First-principles data

[HSE06-D3(BJ)//r²SCAN+rVV10] AlN(10-10) clean surface, reaction HfCl4 → HfCl3* + Cl* (dissociative adsorption), lateral cell area of 0.93 nm² (remark: not checked against measurements): adsorption energy before reaction (negative if bound) = -5.66 eV
[CCSD(T)//PBE0-D3(BJ)] gas-phase reaction Al(CH3O)I2 → AlHI2 + HCHO (remark: not checked against measurements): reaction enthalpy at 298 K = 215.5 kJ/mol
[DD-PBE0] Cl on O's site in amorphous In-Ga-Zn oxide (In:Ga:Zn = 2:2:1), at an O site originally bonded to Ga at 1.82 Å, Ga at 1.86 Å, Zn at 1.95 Å (remark: a learned potential made the glass; not checked against measurements; one site in one model; includes a lasting rearrangement of the glass): transition level below conduction band (+1/-1) = -0.12 eV
[DFT (r2SCAN)] rutile germanium dioxide, H(i)–Si(Ge) pair, charge +1, atom: O with 1 H at 0.99 Å, 2 Ge at 2.02 Å and 1 Si at 2.04 Å, 1.0 Å from the defect: Bader charge of O (ground state) = -1.35 e, change in the Bader charge of O (from the perfect crystal) = -0.06 e
[r²SCAN+rVV10//rev-vdW-DF2] decomposition of chemisorbed or physisorbed AlClI2 to surface-bound AlI2 and Cl on Al/Co-terminated CoAl(110) (remark: this method puts whole depositions too far uphill; an adsorbate has partly split; a bond is so stretched that an adsorbate may be little more than its pieces; the slab's lower magnetic state isn't used): reaction energy (each species adsorbed separately) = 0.12 eV
[DFT (r2SCAN)] a-InGaZnO4 model prepared by cooling at 270 K/ps, O atom (neighbours Ga at 1.88 Å (which has 4 O), Zn at 1.98 Å (4 O), In at 2.11 Å (5 O)), defect-free, melt-quenched sample 7 (remark: not checked against measurements; a learned potential made the glass): initial-state O 1s binding-energy shift (relative to its element's mean in the defect-free film) = 0.00 eV
[optB88-vdW//PBE0-D3(BJ)] gas-phase reaction CH3CH(CH3)CH(CH3)CH3 → CH3CH(CH3)CHCH3 + CH3 (remark: not checked against measurements): reaction enthalpy at 298 K = 344.5 kJ/mol
[transition-state theory on rev-vdW-DF2//r²SCAN+rVV10] a-Si2N2O (NH2: 1.7 nm⁻², OH: 3.4 nm⁻², NH: 3.4 nm⁻²), reaction SiCl4 → SiCl3* + Cl*, supercell area 1.18 nm², p_gas = 10 Pa (remark: this method missed its lab check on sticking probabilities; its edge-sharing tetrahedra may be unusually reactive; one patch of a glass that a learned potential made; the slab has a lower form; with estimated vibrations): log10 of the rate constant of the reaction from the adsorbed state in s⁻¹ (250 °C) = 5.8